Simulation summary

Compound & Symmetry & System & Functional & Result \\
\hline
wurtzite-stannite Cu2ZnGeS4 & Pmn21 & Ag substituting for Cu, 1 in 8 & r2SCAN & lattice constant a 7.435 Å; lattice constant b 6.540 Å; lattice constant c 6.213 Å; mean distance from the doped site to its 4 nearest neighbours 2.489 Å; change in volume per atom 1.896 % \\
ordered Sn0.25Ge0.625Si0.125 & Pm, no. 6 & - & r2SCAN & lattice constant a 6.837 Å; lattice constant b 4.133 Å; lattice constant c 7.164 Å \\
Cr3AgO8 & P-1 & - & HSE06 & lattice constant a 5.085 Å; lattice constant b 5.084 Å; lattice constant c 7.209 Å \\
BaLiP & P-6m2, no. 187 & La_Ba defect, 1-in-8 replacement & r2SCAN & lattice constant a 4.384 Å; lattice constant c 4.469 Å; mean distance from the doped site to its 12 nearest neighbours 3.306 Å; change in volume per atom -2.483 % \\
1T-HfTe2 & P-3m1, no. 164 & Gd_Hf defect, 1-in-9 replacement & rVV10 & lattice constant a 4.058 Å; lattice constant c 6.724 Å; mean distance from the doped site to its 6 nearest neighbours 3.058 Å; change in volume per atom 1.826 % \\
HgCd2Se3 & I-4m2, no. 119 & As_Se defect (next to 4 Cd), 1-in-15 replacement & r2SCAN & lattice constant a 4.371 Å; lattice constant c 18.27 Å; mean distance from the doped site to its 4 nearest neighbours 2.589 Å; change in volume per atom -0.243 % \\
Fe2Rh6B & Fm-3m & - & PBEsol & lattice constant a 7.731 Å; density 10.63 g/cm³; mean distance to the nearest neighbour 2.167 Å; shortest distance between two atoms 2.005 Å \\
MnCu4Se4 & I-42m, no. 121 & - & r2SCAN & lattice constant a 5.570 Å; lattice constant c 11.25 Å \\
NiAs-type TiS & - & Ce_Ti defect, 1-in-18 replacement & PBEsol & lattice constant a 3.247 Å; lattice constant c 6.463 Å; mean distance from the doped site to its 6 nearest neighbours 2.619 Å; change in volume per atom 3.438 % \\
α-Cs2CdI4 & P21/m & Au substituting for Cd, 1 in 4 & r2SCAN & lattice constant a 8.055 Å; lattice constant b 8.213 Å; lattice constant c 11.12 Å; mean distance from the doped site to its 4 nearest neighbours 2.761 Å; change in volume per atom -2.402 % \\
Ni2ZrGe2 & I4/mmm & Si substituting for Ge, 1 in 10 & r2SCAN & lattice constant a 3.828 Å; lattice constant c 9.919 Å; mean distance from the doped site to its 5 nearest neighbours 2.260 Å; change in volume per atom -0.753 % \\
AuZn & P213 & - & r2SCAN & lattice constant a 5.027 Å \\
D019 Fe3Ge & P63/mmc & Cr substituting for Fe, 1 in 18 & PBEsol & lattice constant a 5.059 Å; lattice constant c 4.137 Å; mean distance from the doped site to its 12 nearest neighbours 2.531 Å; change in volume per atom 0.022 % \\
NbB2 & P-3m1, no. 164 & vanadium-for-Nb substitution, 1-in-18 replacement & r2SCAN & lattice constant a 3.096 Å; lattice constant c 3.312 Å; mean distance from the doped site to its 12 nearest neighbours 2.405 Å; change in volume per atom -0.749 % \\
MnWTa2 & Fm-3m, no. 225 & - & PBEsol & lattice constant a 6.256 Å; density 16.30 g/cm³; mean distance to the nearest neighbour 2.709 Å; shortest distance between two atoms 2.709 Å \\
SnPb4S2Se3 & R3m, no. 160 & P_Se defect (site 3 of 3), 1-in-12 replacement & r2SCAN & lattice constant a 4.269 Å; lattice constant c 52.41 Å; mean distance from the doped site to its 6 nearest neighbours 2.897 Å; change in volume per atom -1.095 % \\